First-principles data

| compound | space group | case | theory | remark | surface energy γ [J m⁻²] |
|---|---|---|---|---|---|
| In3Se4(110) surface | C2/m, no. 12 | t_film = 3.8 Å | r2SCAN+SOC | doubtful: it includes the strain energy of another functional's geometry | 0.24 |
| NiAgCu2 | R-3m | (11-20) surface, 5.2 Å film | r2SCAN | doubtful | 1.49 |
| PtGe2 | Pnnm | (110) surface, 12.7 Å film | HSEsol | doubtful: it includes the strain energy of another functional's geometry | 1.05 |
| Ti2Pt2GaSb | I-42d | (110) surface, 6.4 Å film | PBEsol | - | 1.84 |
| TiIr(010) surface | Cmcm, no. 63 | t_film = 12.2 Å | HSE06 | doubtful: it includes the strain energy of another functional's geometry | 2.74 |
| Zr2S3(010) surface | C2/m, no. 12 | t_film = 10.7 Å | HSE06 | doubtful: it includes the strain energy of another functional's geometry | 0.69 |
| half-Heusler ScNiBi(110) surface | F-43m, no. 216 | t_film = 8.7 Å | r2SCAN | - | 1.28 |
| RhSn2(101) surface | I4/mcm, no. 140 | t_film = 8.5 Å | BEEF-vdW | doubtful: it includes the strain energy of another functional's geometry | 0.79 |